We ran ωB97M-V//ωB97X-D3(BJ) on gaseous BHBr (name: bromohydridoboron) and found that its B 2p share of the extra electron's orbital in the relaxed anion is 47 %, its B 2s share of the extra electron's orbital in the relaxed anion is 31 %, its Br 4p share of the extra electron's orbital in the relaxed anion is 11 %, its H 1s share of the extra electron's orbital in the relaxed anion is 4 %, its share of the extra electron's orbital in the relaxed anion that lies outside the free atoms' occupied shells is 7 % and its root-mean-square radius of the extra electron's orbital in the relaxed anion is 1.7 Å.